DFT results

When Si (Fd-3m) is measured, the refractive index is 3.42 (at 4000 nm). With mBJ, we obtain for silicon [P4_32_12, no. 96] an onset energy of strong light absorption (abs. coeff. 10/μm) of 2.212 eV, an optical reflectivity at a wavelength of 589 nm of 49.22 %, a 589 nm refractive index of 5.691, a 589 nm extinction coefficient of 0.239, a 193 nm refractive index of 0.959 and a 193 nm extinction coefficient of 2.788.